[PBEsol on HSE06 geometries] Si, complex of a substitutional Al dopant and Cr in an interstitial position, charge +1, spin 2, about Cs symmetry, nucleus: Si with 4 Si at 2.33 to 2.42 Å and 1 Cr at 2.53 Å, 2.53 Å from the atom with the most spin, mean of 2 alike: local spin population from Voronoi analysis = 0.088 electrons